Crystal	Space group	System	Method	Remark	Result
MoCo	Pmma	-	r2SCAN meta-GGA	-	density of electronic states g(E) within roughly 0.2 eV on either side of the Fermi level 0.855 states/eV per atom; avg. Fermi velocity vF 4.076 10⁵ m/s
Ni₅Hf	#65	under biaxial strain of -1.5% in the (100) plane	TASK	doubtful: the average over energy may be far from the value at the Fermi level itself, and can even change the other way	density of electronic states g(E) within roughly 0.2 eV on either side of the Fermi level 0.890 states/eV per atom
RuTa₂Ti	#216	under an applied pressure of 9 GPa	MS2	-	density of electronic states g(E) within roughly 0.2 eV on either side of the Fermi level 0.970 states/eV per atom; avg. Fermi velocity vF 4.659 10⁵ m/s
In₃AuBa₂	#8	under an applied pressure of 4 GPa	DFT (PBEsol)	-	density of electronic states g(E) within roughly 0.2 eV on either side of the Fermi level 0.710 states/eV per atom
YAlB	Cmcm	-	DFT (PBEsol)	-	density of electronic states g(E) within roughly 0.2 eV on either side of the Fermi level 0.511 states/eV per atom; Voigt–Reuss–Hill shear modulus 57.75 GPa; Young's modulus (Voigt–Reuss–Hill average) 142.1 GPa; polarization-averaged intraband plasma energy 4.556 eV; ρ × λ (directional average) 12.78 10⁻¹⁶ Ω m²; VRH Poisson's ratio 0.231
WNbS₂Te₂	#187	-	HSE06 hybrid DFT	-	density of electronic states g(E) within roughly 0.2 eV on either side of the Fermi level 0.612 states/eV per atom
InRe	#191	in the MnIn lattice	SCAN+rVV10	-	density of electronic states g(E) within roughly 0.2 eV on either side of the Fermi level 0.393 states/eV per atom
BaMn2NAs	I4mm	-	DFT (PBEsol)	-	density of electronic states g(E) within roughly 0.2 eV on either side of the Fermi level 0.540 states/eV per atom; spin polarization P close to the Fermi level -24.52 %; Voigt–Reuss–Hill shear modulus 41.81 GPa; Young's modulus (Voigt–Reuss–Hill average) 109.9 GPa; elastic constant C11 179.8 GPa; elastic constant C12 88.80 GPa
Ga₃NPSb	#156	-	r2SCAN meta-GGA	-	density of electronic states g(E) within roughly 0.2 eV on either side of the Fermi level 0.146 states/eV per atom
Rh4CuAl5	P-6m2	-	r2SCAN meta-GGA	-	density of electronic states g(E) within roughly 0.2 eV on either side of the Fermi level 0.583 states/eV per atom
AlIr₂ZrY	#119	+1.2% uniaxial strain parallel to [001]	mBEEF	-	density of electronic states g(E) within roughly 0.2 eV on either side of the Fermi level 0.700 states/eV per atom; E(ε) − E(0) 1.364 meV atom⁻¹; uniaxial tensile stress (negative in compression) 1.745 GPa
Al₃NiIr₂Ti₃	#189	under biaxial strain of +3% in the (0001) plane	DFT (PBEsol)	-	density of electronic states g(E) within roughly 0.2 eV on either side of the Fermi level 0.564 states/eV per atom; E(ε) − E(0) 25.55 meV atom⁻¹; mean in-plane normal stress in the tension-positive convention 8.898 GPa
AgTlSe2	R-3m	+2.4% biaxial strain in the (11-20) plane	mBEEF	-	density of electronic states g(E) within roughly 0.2 eV on either side of the Fermi level 0.594 states/eV per atom; avg. Fermi velocity vF 4.488 10⁵ m/s; mean in-plane normal stress in the tension-positive convention 1.107 GPa
MnBi2	Pnnm	-	optB86b-vdW	not the ground state	density of electronic states g(E) within roughly 0.2 eV on either side of the Fermi level 0.903 states/eV per atom; spin polarization P close to the Fermi level -43.75 %; max. atomic spin moment ms 2.853 μ_B
SnMgTe	#216	in the MgPtTe lattice	DFT-LDA	-	density of electronic states g(E) within roughly 0.2 eV on either side of the Fermi level 0.455 states/eV per atom; avg. Fermi velocity vF 8.233 10⁵ m/s
ZnPdLaCa	#216	in the CaLaPdAu lattice	WC	-	density of electronic states g(E) within roughly 0.2 eV on either side of the Fermi level 0.727 states/eV per atom; avg. Fermi velocity vF 4.550 10⁵ m/s
Ta2VFeCo2	C2/m	-	WC	-	density of electronic states g(E) within roughly 0.2 eV on either side of the Fermi level 1.144 states/eV per atom
AlAg₅	#123	-	v2-sregTM	-	density of electronic states g(E) within roughly 0.2 eV on either side of the Fermi level 0.286 states/eV per atom
SnNiSb	#31	-	MS-PBEl	-	density of electronic states g(E) within roughly 0.2 eV on either side of the Fermi level 0.314 states/eV per atom
Hf2Co3Al	Cmmm	-	OFR2	-	density of electronic states g(E) within roughly 0.2 eV on either side of the Fermi level 0.353 states/eV per atom; spin polarization P close to the Fermi level 85.30 %; max. atomic spin moment ms 0.968 μ_B
Hf3C2N	P-3m1	+5.4% shear strain between [0001] and [1-100]	r2SCAN meta-GGA	-	density of electronic states g(E) within roughly 0.2 eV on either side of the Fermi level 0.149 states/eV per atom; E(ε) − E(0) 22.87 meV atom⁻¹; shear stress 11.32 GPa
Pd₂NiTi₃Ge₃	#38	+4.5% uniaxial strain parallel to [100]	r²SCAN+SOC	-	density of electronic states g(E) within roughly 0.2 eV on either side of the Fermi level 0.584 states/eV per atom; E(ε) − E(0) 13.79 meV atom⁻¹; uniaxial tensile stress (negative in compression) 6.842 GPa
Ru2AuAl3	P4/mmm	-	rMS-RPBEl	-	density of electronic states g(E) within roughly 0.2 eV on either side of the Fermi level 0.219 states/eV per atom
VNbS₃Te	#156	-	rVV10	-	density of electronic states g(E) within roughly 0.2 eV on either side of the Fermi level 0.599 states/eV per atom; spin polarization P close to the Fermi level 9.63 %; max. atomic spin moment ms 0.724 μ_B
molybdenum mononitride (MoN)	#194	(11-20)-plane biaxial strain: +2.4%, cell clamped out of plane	DFT (PBEsol)	-	density of electronic states g(E) within roughly 0.2 eV on either side of the Fermi level 0.410 states/eV per atom; E(ε) − E(0) 31.82 meV atom⁻¹; mean in-plane normal stress in the tension-positive convention 20.39 GPa
LaGa6Zn	P4/mmm	-	r2SCAN meta-GGA	-	density of electronic states g(E) within roughly 0.2 eV on either side of the Fermi level 0.309 states/eV per atom
GeSi₈C	#160	under an applied pressure of 8 GPa	DFT (PBEsol)	-	density of electronic states g(E) within roughly 0.2 eV on either side of the Fermi level 0.098 states/eV per atom
iron disilicide (FeSi₂)	#225	under biaxial strain of -1% in the (111) plane	HSEsol	-	density of electronic states g(E) within roughly 0.2 eV on either side of the Fermi level 0.620 states/eV per atom; avg. Fermi velocity vF 5.629 10⁵ m/s; E(ε) − E(0) -0.180 meV atom⁻¹; mean in-plane normal stress in the tension-positive convention -0.344 GPa
KSrMgIn	F-43m	-	HSE06 hybrid DFT	-	density of electronic states g(E) within roughly 0.2 eV on either side of the Fermi level 0.750 states/eV per atom; avg. Fermi velocity vF 5.966 10⁵ m/s
Ti₂SrN₃	#71	-	r²SCAN+SOC	-	density of electronic states g(E) within roughly 0.2 eV on either side of the Fermi level 0.351 states/eV per atom
Au₂YAs₂	#164	-	WC	-	density of electronic states g(E) within roughly 0.2 eV on either side of the Fermi level 0.310 states/eV per atom
WGe	P213	-4.5% uniaxial strain along [111], other dimensions held	r2SCAN meta-GGA	-	density of electronic states g(E) within roughly 0.2 eV on either side of the Fermi level 0.556 states/eV per atom; E(ε) − E(0) 42.42 meV atom⁻¹; uniaxial tensile stress (negative in compression) -20.60 GPa